Task: estimate the GFN1-xTB (tight binding) result for HfGeSi$_{4}$N$_{8}$ (space group Pm) (biaxially strained by +2.4% in the (001) plane) (remark: doubtful).
Answer: directionally averaged hole effective mass (harmonic mean) 2.954 m₀